compound, space group, system, functional, remark, result
AlHBr_ad → AlBr_ad + H_ad on Al-terminated γ-TiAl (110), -, -, rev-vdW-DF2, this method puts whole depositions too far uphill, reaction energy with each species adsorbed separately -0.51 eV
the reaction CoH(PF2)(PF3)2* → Co(PF2)(PF3)2* + H* on Al/Co-terminated CoAl(110), -, -, harmonic transition-state theory on r²SCAN+rVV10//rev-vdW-DF2, the same calculation in rev-vdW-DF2 missed its lab check on barriers; the program warned about an electronic state; the slab's lower magnetic state isn't used, "log₁₀ of the forward rate constant kf (s⁻¹) at 200 °C 12.0; log₁₀ of the forward rate constant kf (s⁻¹) at 300 °C 12.2; log₁₀ of the forward rate constant kf (s⁻¹) at 400 °C 12.4; log10 of the reverse rate constant in s⁻¹ at 300 °C, per site at unit coverages 10.1"
Ga2O3 in the amorphous phase, -, "O atom (bonded to 3 Ga; 2.92 Å from the defect) at interstitial H (charge +1; as a hydroxyl; nearest metals Ga at 2.3 Å, Ga at 2.3 Å, Ga at 2.8 Å, Ga at 2.8 Å and Ga at 3.2 Å)", LAK on r²SCAN geometries, such values missed their lab check; a learned potential made the glass, ¹⁷O QCC (C_Q) 3.58 MHz
CHCHCCH* + O* → CHCCHC* + OH* step on the (10-11) surface of Ru, -, -, rev-vdW-DF2, not checked against measurements, reaction energy with each species adsorbed separately 0.28 eV
porous carbon-doped oxide (SiCOH) with a methyl-to-silicon ratio of 2:3 (Si27C18O45H54 supercell), -, "reaction Si-O + H2 → Si-H + H-O of one molecule with one Si-O bond, breaking one 1.64 Å bond picked so that both TS and product lie low in energy, where the target Si bonds to 3 O and 1 C and the outgoing O has 2 bonds to Si meeting at 128°", rev-vdW-DF2 on r²SCAN+rVV10 geometries, not checked against measurements; the glass is a bond-switching model, energy of the molecular precursor state relative to the gas-phase molecule plus the empty glass 0.10 eV
polar orthorhombic (Pca21) ZrO2 with Y on 6.25% of the cation sites and compensating vacancies on 1.56% of the O sites, -, "clamped to the polar phase's (001) plane at +2% biaxial strain, in its own lowest orientation, one quasi-random Zr30Y2O63 cell", r2SCAN, not checked against measurements, calculated energy gap (counting any defect levels) 3.9 eV
cobalt disilicide (CoSi2), Fm-3m, manganese substitutional on silicon, RPBE, it's magnetic in only some functionals, "m_loc(Mn defect), sign relative to the total moment of the cell 2.24 Bohr magnetons"
amorphous InGaZnO4 of low density (4.75 g/cm³), -, "O atom (bonded to 1 Ga and 2 Zn; 2.95 Å from the defect) at interstitial H (charge +1; as a hydroxyl; nearest metals Ga at 2.4 Å, Ga at 2.6 Å, Zn at 2.7 Å, Zn at 2.9 Å and In at 3.2 Å)", r2SCAN, such values missed their lab check; a learned potential made the glass, ¹⁷O QCC (C_Q) 5.33 MHz; ηQ 0.56
zinc blende AlN with Ca on 18.8% of the cation sites and compensating vacancies on 6.25% of the N sites, -, "stress-free, one quasi-random Al39Ca9N45 cell", r²SCAN+rVV10, -, average volume per cation 23.26 Å3
the gas-phase dissociation Ga(O)H⁻ → GaH⁻ + O, -, -, ωB97M-V//ωB97X-D3(BJ), not checked against measurements, dissociation energy (T = 0 K) 4.85 eV
amorphous ternary oxide containing indium and zinc in a mole ratio of 2 to 1, -, "O atom (bonded to 2 In and 1 Zn; 2.92 Å from the defect) at interstitial H (charge -1; as a hydroxyl; nearest metals In at 2.5 Å, In at 2.8 Å, In at 2.8 Å, In at 3.1 Å and In at 3.4 Å)", r2SCAN, "not checked against measurements; a learned potential made the glass; metals trap two of the electrons, and in HSE06 such forms are almost never as stable as charge +1; includes a lasting rearrangement of the glass; without the cell's charged background, about 0.2 eV higher per unit of positive charge; with the core hole its sign may differ", initial-state O 1s core-level shift (CLS) from the mean O binding energy in the defect-free film -0.23 eV; initial-state chemical shift of the O 1s XPS binding energy from the same atom's defect-free value -0.34 eV
substoichiometric polar Pca2_1 HfO2 with uncompensated oxygen vacancies occupying 1.56% of the O sublattice, -, "Hf32O63 supercell, -2% biaxial strain in the (111) film plane", LDA, not checked against measurements, "mean strain-clamped static permittivity, electronic plus ionic 20.3; static dielectric constant normal to the film at fixed strain 21.6; direction-averaged optical permittivity 5.37; ε11^S (static, a = long axis) 18.2; static dielectric constant along b at fixed strain 22.1; εc at fixed strain (static, polar axis) 20.4"
isolated system of one neutral ruthenium atom and one neutral cesium atom, -, "lowest electronic state found, relative to the separated-atom limit", scalar-relativistic MP2, not checked against measurements, E_int at R = 0.35 Å 9005.4 eV; E_int at R = 0.4 Å 6226.1 eV; E_int at R = 0.45 Å 4502.1 eV; E_int at R = 0.5 Å 3343.1 eV; E_int at R = 0.6 Å 1902.4 eV; E_int at R = 0.7 Å 1099.6 eV
zinc(II) oxide (ZnO), -, "nitrogen in an interstitial position, at the global minimum of its migration energy profile", HSE06, a rival form or path lies close; not checked against measurements, "V_rel (q = +1, EF = VBM) 15.1 Å3; relaxation volume in charge state +1 with the Fermi level at the conduction band minimum 17.7 Å3"
thermal ALD of Al3Ta on Al-terminated Al3Ta(110) using TaBr5 and then AlH(CH3)2, -, "doses: 10 Pa for 2 s then 100 Pa for 10 s, with 5 s purges", a mean-field microkinetic model on rev-vdW-DF2 (worse than guessing on published processes), "this model missed its lab check; saturation is unsure, as dense layers rebuild the surface; no growth of Al3Ta, with solid TaC favoured; that may be false, as this functional puts deposition too far uphill; not yet steady", net per-cycle Al growth at 100 °C 0.00 atoms/nm²; net per-cycle Ta growth at 100 °C 0.043 atoms/nm²
one added water molecule (whole or as two hydroxyls) in amorphous In-Zn oxide (In:Zn = 1:2), -, "at a site beside a void where it rests at charge 0 as two hydroxyls, with O bonded to Zn at 2.02 Å, In at 2.15 Å, In at 2.26 Å, and O bonded to Zn at 2.01 Å, Zn at 2.04 Å, In at 2.16 Å", HSE06 (relaxed in HSE06), "a learned potential made the glass; not checked against measurements, and a related check on crystals missed; one site in one model", relative energy of the two-OH form (intact molecule taken as zero) -0.67 eV
"HfCp2Cl2 adsorbed on Mo(110), with half a layer of O in threefold hollows (2×1)", -, "adsorbed as the whole molecule, 0.89 per square nanometre", r²SCAN+rVV10, -, "deformation energy of the surface 0.48 eV; adsorbate strain energy (distortion/interaction analysis) 1.47 eV; interaction term of the adsorption energy, with adsorbate and surface in their deformed geometries -3.84 eV; non-local dispersion part of the adsorption energy -1.03 eV"
one Sb atom on free-standing monolayer 1H-MoS2 with Nb in place of one Mo, -, -, HSE06+rVV10 on r²SCAN+rVV10 geometries, not checked against measurements; assumes that the spin changes freely, "Eb for penetration through the sheet, from the landing site 6.13 eV"
gaseous Rh(CO)(PF3), -, name: carbonyl(trifluorophosphine)rhodium, B2GP-PLYP-D3(BJ)//ωB97X-D3(BJ), not checked against measurements, vertical ionization energy 8.47 eV; first adiabatic ionization energy 7.73 eV; vertical first electron affinity 2.01 eV; adiabatic EA 2.67 eV; VDE (anion) 3.30 eV
a-Ta2O5 between two TiN(001) contacts, -, mean line of the regular O atoms 3 to 5.5 Å from the metal in the amorphous Ta2O5 in a stack, LAK ΔSCF on r²SCAN geometries, one small model of the interface; the oxide's binding energies are probably too high, "oxygen 1s photoelectron binding energy Eb below the Fermi level, calibrated to one experimental reference line 531.10 eV"
"Si(100)-(2×1), with one NH2 and one H on each dimer, and every NH2 on the same side of the row", -, "band of the Hf-Cl stretch of Cl bonded to Hf (mixed with the motion of the slab's own bonds; the lower in wavenumber of 2 such; one mode per cell) at the reacting site after the step N-H* + HfCl4 → N-HfCl3* + HCl, 1.2 nm² cell", PBEsol, "not checked against measurements; the product may have lower forms; less sure, as it couples to atoms that were held", IR intensity per cell with the field normal to the surface 0.3 km/mol
Zr4Al3, P6/mmm, Zr-rich by 0.2 at.%, r²SCAN + transition-state theory with r²SCAN vibrations, this method missed its lab check on diffusion in compounds; leaves out a mechanism that could be faster; a lower path may exist, "Ea(Al, ⊥ c, 300 °C) for net transport, non-tracer 2.39 eV; log10 of the mass-transport (not tracer) diffusion coefficient of Al in cm²/s at 100 °C in the basal plane -35.7; log10 of the mass-transport (not tracer) diffusion coefficient of Al in cm²/s at 300 °C in the basal plane -24.5; log10 of the mass-transport (not tracer) diffusion coefficient of Al in cm²/s at 400 °C in the basal plane -21.4; pre-exponential factor of the net-transport (non-tracer) diffusion coefficient of Al in the basal plane 0.0003 cm²/s; basal-plane activation volume ΔV* of the net-transport diffusion coefficient of Al (not the tracer coefficient) 0.64 atomic volumes"
perovskite SrTiO3 with 1 Ga for Ti and 1 Ta for Ti in 8 formula units, -, "lowest arrangement found, stress-free, space group R3, pseudocubic axes a ≤ b ≤ c", PBEsol, "the same calculation in r2SCAN+rVV10 missed its lab check; functionals disagree on whether it's polar; the cell is polar, so this may be a frozen ferroelectric's response; omits the quantum motion that keeps real SrTiO3 non-polar", soft-mode frequency along the a axis 55 cm^-1; frequency of the soft mode polarized along b 55 cm^-1; soft-mode frequency along the c axis 55 cm^-1; a-axis soft-mode contribution normalized to the a-axis ionic dielectric constant 0.11; fraction of the b-axis ionic permittivity due to the soft mode 0.11; Δε_soft/ε_ion along c 0.11
HfAl2O5 glass, -, "one He atom, lowest-energy site in one cell, centered 2.44 Å from the nearest atom of the pristine glass, shortest contact He–O 2.51 Å", r²SCAN+rVV10, not checked against measurements; a learned potential made the glass, "solution energy E_sol (gas-phase reference, negative = bound) 0.14 eV; zero-point energy correction to the solution energy 0.05 eV"